First-principles data

Hf2CS (R-3m, no. 166) | r²SCAN | energy difference ΔE with respect to the P63/mmc phase: 86.19 meV/atom
Sc2TeSe (R3m, no. 160) | HSE06 (remark: doubtful: it includes the strain energy of another functional's geometry) | energy difference ΔE with respect to the P63/mmc phase: 28.74 meV/atom
gamma-GaSe (R3m) | rev-vdW-DF2 | energy difference ΔE with respect to the P63/mmc phase: -0.80 meV/atom
L12 Ti3Al (Pm-3m, no. 221) | TM (remark: doubtful: it includes the strain energy of another functional's geometry) | energy difference ΔE with respect to the P63/mmc phase: 23.95 meV/atom
MgCN2 (R-3m, no. 166) | SCAN (remark: doubtful: it includes the strain energy of another functional's geometry) | energy difference ΔE with respect to the P63/mmc phase: -0.70 meV/atom
V2CGe (R3m, no. 160) | RPA@r²SCAN | energy difference ΔE with respect to the P63/mmc phase: 31.16 meV/atom
Hf2N2S (Immm, no. 71) | GGA-PBEsol | energy difference ΔE with respect to the P63/mmc phase: 71.64 meV/atom
AuSn (Cmcm, no. 63) | AM05 (remark: doubtful: it includes the strain energy of another functional's geometry) | energy difference ΔE with respect to the P63/mmc phase: 33.83 meV/atom
Hf2N2Se (P-3m1, no. 164) | PET-OMat-S (machine-learned potential) | energy difference ΔE with respect to the P63/mmc phase: 19.81 meV/atom
zinc-blende BN | LDA (remark: doubtful: it includes the strain energy of another functional's geometry) | energy difference ΔE with respect to the P63/mmc phase: -62.17 meV/atom
Ti2CAs (R-3m) | r²SCAN | energy difference ΔE with respect to the P63/mmc phase: 85.21 meV/atom
ZrAs (P63mc, no. 186) | SevenNet-0 (machine-learned potential) (remark: doubtful: it relaxed to a cell whose proportions differ from the given one's by over 8%) | energy difference ΔE with respect to the P63/mmc phase: 719.1 meV/atom